Calculations on Be in solid solution in zirconium nitride (space group Fm-3m) (chemical-potential range limited by precipitation of the pure elements or by vacancies forming spontaneously, without other compounds as competing phases) with RPBE on r2SCAN geometries (remark: the same calculation in r2SCAN missed its lab check) yield a Q (V_Zr mechanism, equilibrium, Zr-rich, from the most stable site) of 5.43 eV, an activation energy for N-vacancy-mediated diffusion at equilibrium under Zr-rich conditions, referenced to the most stable site of 3.03 eV, an activation energy for Zr-vacancy-mediated diffusion at equilibrium under N-rich conditions, referenced to the most stable site of 2.61 eV and a Q (V_N mechanism, equilibrium, N-rich, from the most stable site) of 8.10 eV.
Calculations on Os in solid solution in zirconium diboride (space group P6/mmm) (chemical-potential range limited by precipitation of the pure elements or by vacancies forming spontaneously, without other compounds as competing phases) with PBEsol on r2SCAN geometries (remark: the same calculation in r2SCAN missed its lab check; may not be converged with the cell's size; this route is in doubt) yield a Q (V_Zr mechanism, equilibrium, Zr-rich, from the most stable site) of 10.38 eV and an activation energy for Zr-vacancy-mediated diffusion at equilibrium under B-rich conditions, referenced to the most stable site of 7.04 eV.